The V_O defect in triclinic B2Mg2O5 (Wyckoff position 2i (0.06, 0.86, 0.3), at the chemical potential limit that most favours the defect) was studied in r²SCAN with HSE06 band edges, where its formation energy with the Fermi level at midgap equals 1.77 eV.

Within r²SCAN+rVV10, an orthorhombic TbTe3(010) slab (Cmcm) (outermost layer 2 Te, subsurface Tb) is found to have a surface energy of 0.2 J m-2.

A random alloy of GdTi0.75Ga0.25O3 (Pnma) was studied in r²SCAN+U, where its enthalpy of mixing equals 3.4 meV atom⁻¹, its interaction parameter of mixing Ω_mix equals 0.090 eV per shared site, its total spin moment per atom equals 1.25 μB/atom, its ρ equals 7.33 g/cc and its excess volume over the linear Vegard interpolation between end members equals 0.1 %.

Within DFT-HSE06, a monoclinic FePS(001) slab (P2_1/c) (outermost layer P, subsurface S, from the bulk band edges) is found to have a conduction band minimum below the vacuum level of 4.8 eV.